DFT results

Within DFT (PBEsol), Ge3Si6C (Cm) (uniaxial [001] strain of +1.5%) (remark: without LO-TO splitting) is found to have a highest Γ-point phonon frequency of 620 cm⁻¹.

Within HSE06 hybrid DFT, Hf3TiBi2P2 (P3m1) is found to have a V/N of 20.5 Å³ per atom.

lanthanum copper antimonide (LaCuSb) (P6_3/mmc) was studied in HSEsol+SOC, where its calculated energy gap equals 0.00 eV.

Within optB88-vdW, TaMoCN (Pmn21) (on the lattice of TaNbCN) is found to have a density of electronic states g(E) within roughly 0.2 eV on either side of the Fermi level of 0.460 states/eV per atom.

Within MACE-MPA-0 (machine-learned potential), sodium lithium tin oxide (Na2Li2SnO4) (C2/m) is found to have a bulk elastic modulus of 61 GPa.

Within DFT (PBEsol), BeTe (F-43m) (+1.5% uniaxial strain along [001]) is found to have a V/N of 22.2 Å³ per atom.

Within DFT-LDA, the Zr-Ag-In-Al compound ZrAgInAl (Pmmm) (with the lattice vectors of ZrZnInAl) is found to have a density of electronic states g(E) within roughly 0.2 eV on either side of the Fermi level of 0.363 states/eV per atom and a ⟨vF⟩ of 5.953 10⁵ m/s.

Within MACE-MPA-0 (machine-learned potential), tungsten titanium carbide (WTi4C5) (P-6m2) is found to have a Hill-averaged shear modulus GH of 61.69 GPa, a VRH Young's modulus of 172.2 GPa, a c11 of 450.9 GPa, a c12 of 207.3 GPa, a c13 of 164.2 GPa and a c33 of 496.0 GPa.